r2SCAN meta-GGA predicts that Ba2TaNO3 (Cmcm) (remark: doubtful) has a conduction-band effective mass of 0.32 m0.